ωB97X-D3(BJ) run on protonolysis reaction RuCl4(g) + N2H4(g) → Ru(NH2NH)Cl3(g) + HCl(g) (remark: a ground state's spin is unsure) finished: reacting Ru-Cl bond length in reactant 1 = 2.16 Å, Mayer's bond order for the reacting ruthenium-chlorine bond in the first-listed reactant = 1.10, q_Hirshfeld(Ru) in the first reactant = 0.51 e